First-principles data

In2GaTe3 [P-3m1, trigonal], -2% biaxial strain in the (0001) plane
functional: vdW-DF2
remark: doubtful
ΔE vs. the undeformed cell: 4.325 meV/atom

CdZn3W4O16 [P2, monoclinic], +2% biaxial strain in the (100) plane, other dimensions held
functional: r2SCAN meta-GGA
ΔE vs. the undeformed cell: 7.905 meV/atom
average in-plane normal stress (+ tensile, − compressive): 5.020 GPa

IO2F [Cc, monoclinic], +1% biaxial strain in the (010) plane
functional: r2SCAN+D3(BJ)
remark: doubtful: it relaxed to a cell whose proportions differ from the given one's by over 8%
ΔE vs. the undeformed cell: 0.386 meV/atom
average in-plane normal stress (+ tensile, − compressive): 0.385 GPa

B1 CdO, -1.2% biaxial strain in the (001) plane
functional: PET-OMat-S (machine-learned potential)
ΔE vs. the undeformed cell: 2.229 meV/atom
average in-plane normal stress (+ tensile, − compressive): -2.195 GPa

Be3ZnS2Se2 [R3m, rhombohedral], -1.5% biaxial strain in the (0001) plane
functional: TM
ΔE vs. the undeformed cell: 4.233 meV/atom
average in-plane normal stress (+ tensile, − compressive): -2.778 GPa

ZnGeO3 ilmenite, +3% biaxial strain in the (11-20) plane
functional: rigid-ion Morse (force field)
ΔE vs. the undeformed cell: 16.24 meV/atom
average in-plane normal stress (+ tensile, − compressive): 8.781 GPa

MgCdSnS3 [P3m1, trigonal], +1% biaxial strain in the (11-20) plane
functional: DFT (PBEsol)
ΔE vs. the undeformed cell: 1.542 meV/atom
average in-plane normal stress (+ tensile, − compressive): 1.201 GPa

rhombohedral LaAlO3 [R-3c], -3% biaxial strain in the (0001) plane
functional: MACE-MPA-0 (machine-learned potential)
ΔE vs. the undeformed cell: 27.53 meV/atom
average in-plane normal stress (+ tensile, − compressive): -13.68 GPa

CsIF6 [R-3, rhombohedral], +1% biaxial strain in the (10-10) plane
functional: vdW-DF3-opt2
ΔE vs. the undeformed cell: 0.186 meV/atom
average in-plane normal stress (+ tensile, − compressive): 0.345 GPa

LaCuSnS3 [P21/m, monoclinic], -2% biaxial strain in the (001) plane
functional: CHGNet 0.3.0 (machine-learned potential)
ΔE vs. the undeformed cell: 2.449 meV/atom
average in-plane normal stress (+ tensile, − compressive): -0.803 GPa

Ag5Al [P4/mmm, tetragonal], -0.75% uniaxial strain along [100]
functional: PET-OMAD-S (machine-learned potential)
ΔE vs. the undeformed cell: 0.305 meV/atom
uniaxial stress (+ tensile, − compressive): -0.789 GPa

wurtzite-derived Mg2PN3, +2% biaxial strain in the (100) plane, other dimensions held
functional: r2SCAN meta-GGA
ΔE vs. the undeformed cell: 9.595 meV/atom
average in-plane normal stress (+ tensile, − compressive): 6.867 GPa

orthorhombic CsPbBr3 [Pnma, orthorhombic], -0.8% uniaxial strain along [001]
functional: PET-OMat-S (machine-learned potential)
ΔE vs. the undeformed cell: 0.089 meV/atom
uniaxial stress (+ tensile, − compressive): -0.088 GPa

Zn2CdHgS3Se [Pm, monoclinic], -1.2% biaxial strain in the (001) plane
functional: PET-OMAD-S (machine-learned potential)
ΔE vs. the undeformed cell: 1.968 meV/atom
average in-plane normal stress (+ tensile, − compressive): -1.163 GPa

AgHg2GaTe4 [I-42m], -1.2% biaxial strain in the (001) plane
functional: DFT (PBEsol)
ΔE vs. the undeformed cell: 1.244 meV/atom
average in-plane normal stress (+ tensile, − compressive): -0.534 GPa

BeZnGe2As4 [I-4, tetragonal], +1% uniaxial strain along [110], other dimensions held
functional: WC
ΔE vs. the undeformed cell: 0.871 meV/atom
uniaxial stress (+ tensile, − compressive): 1.366 GPa